DFT results

## BaGa$_{2}$B$_{2}$O$_{7}$ (Cmcm, No. 63), neutral B monovacancy, 24-atom supercell, elemental reference states
DFT-PBEsol results
remark: doubtful
defect formation enthalpy ΔH$_{f}$: 10.85 eV

## Y$_{8}$Ge$_{5}$S (I$\bar{4}$, No. 82), neutral Y monovacancy (3-fold site), 28-atom supercell, elemental reference states
SevenNet-l3i5 (machine-learned potential) results
defect formation enthalpy ΔH$_{f}$: 1.99 eV